Computed values

cyclo[CH(SiH$_{3}$)CHCHCHCH](ads) → Cp(ads) + SiH$_{3}$(ads) on the Si-terminated (111) surface of C54-TiSi$_{2}$ by harmonic transition-state theory on optB88-vdW//rev-vdW-DF2 (remark: the same calculation in rev-vdW-DF2 missed its lab check on barriers; the surface itself rearranges) → log10 of the backward rate constant in s⁻¹ (300 °C, per site at unit coverages) 4.6